Simulation summary

Q: What does PBEsol give for the (010) surface of marcasite FeTe2 (Pnnm) (18.5 Å film) (remark: doubtful)?
A: The density of states within about 0.2 eV of the Fermi energy is 0.578 states/eV per atom.

Task: estimate the LDA result for a thin film exposing the (100) face of TaW (about 8 Å thick, with Ti for the outermost Ta).
Answer: theoretical energy gap 0.00 eV